{"formula": "orthorhombic ordered Ta1.5Nb0.5WCu", "sg": "No. 25", "xc": "PET-OMat-S (machine-learned potential)", "Hill-averaged shear modulus G_H [GPa]": 75.49, "E_Hill [GPa]": 200.8, "Poisson's ratio (Voigt–Reuss–Hill average)": 0.330, "longitudinal sound velocity v_l (polycrystalline) [km s⁻¹]": 4.534, "aggregate shear-wave velocity V_S [km s⁻¹]": 2.285, "elastic-constant Debye temperature T_D [K]": 301.3}